At the hybrid DFT (HSE06) level, neutral Ag_Y in hexagonal Mg3Y3AgCuZn in P-6, hexagonal (27-site supercell) shows a density of states within about 0.4 eV of the Fermi level of 0.636 states/eV per atom.

At the hybrid DFT (HSE06) level, Ru_Rh in tetragonal MgRh2Pt in P4/mmm, tetragonal (1 of 16 replaced) shows a density of states within about 0.4 eV of the Fermi level of 0.490 states/eV per atom.

According to DFT-PBEsol, Zn_Co in tetragonal Co8PdS8 in I4/mmm, tetragonal (1 of 16 replaced) has a density of states within about 0.4 eV of the Fermi level of 0.569 states/eV per atom.

According to rev-vdW-DF2, neutral V_Se (4-fold site) in tetragonal Co9Se8 in I4/mmm, tetragonal (34-site supercell) has a density of states within about 0.4 eV of the Fermi level of 0.766 states/eV per atom, a spin polarisation near the Fermi level of -15.04 %, a net spin moment of the cell of 4.477 μB and a largest spin moment on one atom of 1.303 μB.

At the DFT-PBEsol level, hexagonal TiNb2Zn6 in P6/mmm, hexagonal shows a density of states within about 0.4 eV of the Fermi level of 0.611 states/eV per atom.

According to hybrid DFT (HSE06), Zr substituting for Ca in BaCaZnIn in F-43m (1 in 8) (remark: doubtful) has a density of states within about 0.4 eV of the Fermi level of 0.554 states/eV per atom.

According to DFT (LDA), NbSnTe2SSe in Pm has a density of states within about 0.4 eV of the Fermi level of 0.374 states/eV per atom.

At the r²SCAN+SOC level, Pb_Al (11-fold site) in delta-Al3Ni2 (1 of 18 replaced) shows a density of states within about 0.4 eV of the Fermi level of 0.257 states/eV per atom.

At the r²SCAN+SOC level, monoclinic Au2GaTe3 in Cc, monoclinic shows a density of states within about 0.4 eV of the Fermi level of 0.380 states/eV per atom.

At the SCAN+rVV10 level, triclinic LaY2Ni2Au2 in P-1, triclinic shows a density of states within about 0.4 eV of the Fermi level of 0.667 states/eV per atom.

According to DFT-PBEsol, neutral V_Sn (next to 2 Ge and 2 Si) in monoclinic ordered Sn0.125Ge0.75Si0.125 in Cm, monoclinic (32-site supercell) has a density of states within about 0.4 eV of the Fermi level of 0.194 states/eV per atom.

According to r²SCAN+D3(BJ)+SOC, ScTa8 in I4/mmm has a density of states within about 0.4 eV of the Fermi level of 1.331 states/eV per atom.

At the DFT (r2SCAN) level, a neutral Cu vacancy (next to 3 Sb) in Ca2Cu2AsSb in P-6m2 (24-atom cell) (remark: doubtful: the average over energy may be far from the value at the Fermi level itself, and can even change the other way) shows a density of states within about 0.4 eV of the Fermi level of 0.125 states/eV per atom.

At the optB86b-vdW level, Cr substituting for Sn in Ti3Sn in Pm-3m (1 in 8) shows a density of states within about 0.4 eV of the Fermi level of 1.387 states/eV per atom.

According to r²SCAN+SOC, In_Ge (next to 3 Ge, 5 Mo and 2 Si) in monoclinic Mo3Ge4Si2 in C2/m, monoclinic (1 of 12 replaced) has a density of states within about 0.4 eV of the Fermi level of 0.237 states/eV per atom.

According to hybrid DFT (HSE06), tetragonal SrMg2SnSi in I4mm, tetragonal has a density of states within about 0.4 eV of the Fermi level of 0.251 states/eV per atom.

According to hybrid DFT (HSE06), rhombohedral Y8SiAs4S3 in R-3m, rhombohedral has a density of states within about 0.4 eV of the Fermi level of 0.199 states/eV per atom.

At the SOGGA level, Cl_O in monoclinic Nb2O2F3 in C2/c, monoclinic (1 of 8 replaced) shows a density of states within about 0.4 eV of the Fermi level of 0.347 states/eV per atom.

At the HLE17 level, a neutral Zr vacancy (6-fold site) in Zr3C2 in R-3m (35-atom cell) shows a density of states within about 0.4 eV of the Fermi level of 0.669 states/eV per atom.

According to DFT-PBEsol, Nb substituting for Zr (11-fold site) in Hf2Zr7 in P-62m (1 in 21) has a density of states within about 0.4 eV of the Fermi level of 1.174 states/eV per atom.

At the r²SCAN+D3(BJ) level, Cd substituting for Sn (site 2 of 5) in Y2Rh3Sn5 in Cmc21 (5% Cd) shows a density of states within about 0.4 eV of the Fermi level of 0.420 states/eV per atom.

At the r²SCAN+SOC level, tetragonal Ag2CuSn in P4/mmm, tetragonal shows a density of states within about 0.4 eV of the Fermi level of 0.295 states/eV per atom.

According to DFT-PBEsol, η-AuSn4 in Ccce, orthorhombic has a density of states within about 0.4 eV of the Fermi level of 0.431 states/eV per atom.

According to DFT (LDA), rhombohedral LaCr6S8 in R-3, rhombohedral has a density of states within about 0.4 eV of the Fermi level of 0.527 states/eV per atom.